| formula | space group | case | functional | remark | result | experiment |
|---|---|---|---|---|---|---|
| Ba2ZrTiO6 | No. 225 | - | PBE | - | ΔE relative to P4mm 4.90 meV per atom | - |
| α-gallium(III) arsenate | - | -2% (0001) biaxial strain | HSE06@PBE | - | calculated bandgap energy 4.94 eV | - |
| SnCdZn2O4 | No. 6 | - | PW91 | doubtful: it includes the strain energy of another functional's geometry | ΔH_f -1.20 eV per atom | - |
| Ge2Sb2S5 | - | nanosheet | PBE | - | E_vac − E_VBM 5.58 eV | - |
| TaWMo2S8 | No. 25 | under uniaxial strain of -0.8% in the [001] direction | GFN1-xTB (tight binding) | - | density of states within about 0.4 eV of the Fermi energy 0.307 states/eV per atom; energy difference ΔE with respect to the unstrained lattice 0.570 meV per atom; uniaxial stress (+ tensile, − compressive) -1.315 GPa | - |
| ordered Ge0.25Si0.75 | No. 156 | biaxially strained by +2.4% in the (0001) plane, cell otherwise fixed | PBE | - | energy difference ΔE with respect to the unstrained lattice 15.27 meV per atom; direction-averaged in-plane stress σ_ip (positive for tension) 4.617 GPa | - |
| WHfO4 | No. 65 | - | PBE | - | density of states within about 0.2 eV of the Fermi energy 0.749 states/eV per atom | - |
| ordered Sn0.5Si0.5O2 | No. 82 | in the GeSiO4 lattice | r2SCAN | doubtful | hole conductivity effective mass (directional harmonic mean) 3.402 mₑ | - |
| RuCoPd2Si8 | No. 99 | - | WC | - | density of states within about 0.4 eV of the Fermi energy 0.297 states/eV per atom | - |
| Mg2SSe | R-3m | - | mBJ | - | calculated bandgap energy 3.01 eV | - |
| ordered Sc0.5Al0.5N | No. 12 | under uniaxial strain of -2% in the [001] direction | PET-OMat-S (machine-learned potential) | - | mean atomic volume 10.0 Å³/atom | - |
| HfNb3Se8 | No. 115 | pressurized to 1 GPa | PBE | doubtful | density of states within about 0.4 eV of the Fermi energy 0.832 states/eV per atom | - |
| MgMnO2 | C2/m | - | r2SCAN | - | effective mass of electrons 0.38 mₑ | - |
| cubic perovskite calcium metastannate | No. 221 | - | PBEsol | - | effective mass of electrons 0.22 mₑ | - |
| HfSiO4 | Cmmm | - | GW (G0W0 from PBE) | - | calculated bandgap energy 3.77 eV | HfSiO4 (amorphous): band gap = 6.0 eV |
| ordered Na0.25Li1.75O | No. 166 | - | MACE-MPA-0 (machine-learned potential) | - | mean atomic volume 13.7 Å³/atom | - |
| ScNbO4 | P-4m2 | on the lattice of YNbO4 | LDA | - | hole conductivity effective mass (directional harmonic mean) 1.478 mₑ | - |
| IrCu2 | No. 139 | -0.5% (110) biaxial strain | CHGNet 0.3.0 (machine-learned potential) | - | energy difference ΔE with respect to the unstrained lattice 0.294 meV per atom; direction-averaged in-plane stress σ_ip (positive for tension) -0.751 GPa | - |
| Ge2Al2O5 | No. 164 | in the Ge2Ga2O5 lattice | HSE06 | - | calculated minimum direct band gap 1.624 eV | - |
| V2SiO2 | - | nanosheet | BLYP | doubtful | work function Φ 4.89 eV | - |
| AlB4N5 | No. 160 | - | GFN1-xTB (tight binding) | - | mean atomic volume 6.9 Å³/atom | - |
| CaTiGa4 | No. 191 | - | PET-OMat-S (machine-learned potential) | - | lowest zone-centre optic mode frequency (negative when imaginary) -39.52 cm⁻¹ | - |
| NiMn3Te4 | No. 12 | - | MACE-MPA-0 (machine-learned potential) | without LO-TO splitting | top zone-centre optical mode 152 cm⁻¹ | - |
| CaI2 | Pnnm | +0.8% uniaxial strain along [010] | PBEsol | - | static dielectric constant ε_0 7.8 | - |